Calculated properties

trigonal CoSbAsO6 in P-31c, for T = 600 K by r2SCAN+U → 50% thermal conductivity accumulation frequency at 100 nm grain size 99 cm^-1, 90% thermal conductivity accumulation frequency at 100 nm grain size 320 cm^-1
ThOS in P4/nmm, at 600 K by r2SCAN → 50% thermal conductivity accumulation frequency at 100 nm grain size 91 cm^-1, 90% thermal conductivity accumulation frequency at 100 nm grain size 372 cm^-1
rhombohedral ZrP2Se6 in R3, for T = 300 K by r2SCAN+rVV10 → 50% thermal conductivity accumulation frequency at 100 nm grain size 37 cm^-1, 90% thermal conductivity accumulation frequency at 100 nm grain size 109 cm^-1
monoclinic Sr2TmTaO6 in P21/c, for T = 600 K by r2SCAN → 50% thermal conductivity accumulation frequency at 100 nm grain size 67 cm^-1, 90% thermal conductivity accumulation frequency at 100 nm grain size 310 cm^-1
trigonal AgCoRhF6 in P312, for T = 600 K by r2SCAN+U → 50% thermal conductivity accumulation frequency at 100 nm grain size 50 cm^-1, 90% thermal conductivity accumulation frequency at 100 nm grain size 189 cm^-1
rhombohedral NaCd2Zn2P3 in R-3m, for T = 300 K by r2SCAN → 50% thermal conductivity accumulation frequency at 100 nm grain size 69 cm^-1, 90% thermal conductivity accumulation frequency at 100 nm grain size 132 cm^-1
hexagonal CsNdS2 in P63/mmc, for T = 300 K by r2SCAN+rVV10 → 50% thermal conductivity accumulation frequency at 100 nm grain size 58 cm^-1, 90% thermal conductivity accumulation frequency at 100 nm grain size 117 cm^-1
monoclinic La4Ga2O9 in P21/c, for T = 300 K by r2SCAN → 50% thermal conductivity accumulation frequency at 100 nm grain size 44 cm^-1, 90% thermal conductivity accumulation frequency at 100 nm grain size 152 cm^-1
orthorhombic CaMg14NiO16 in Pmmm, for T = 600 K by r2SCAN+U → 50% thermal conductivity accumulation frequency at 100 nm grain size 136 cm^-1, 90% thermal conductivity accumulation frequency at 100 nm grain size 347 cm^-1
monoclinic Be2Sn2As3P in C2, for T = 600 K by r2SCAN → 50% thermal conductivity accumulation frequency at 100 nm grain size 62 cm^-1, 90% thermal conductivity accumulation frequency at 100 nm grain size 129 cm^-1
T′-Nd2CuO4 in I4/mmm, at 600 K by r2SCAN → 50% thermal conductivity accumulation frequency at 100 nm grain size 113 cm^-1, 90% thermal conductivity accumulation frequency at 100 nm grain size 434 cm^-1
CaCr2O4 in Pmmn, at 300 K by r2SCAN+U → 50% thermal conductivity accumulation frequency at 100 nm grain size 127 cm^-1, 90% thermal conductivity accumulation frequency at 100 nm grain size 285 cm^-1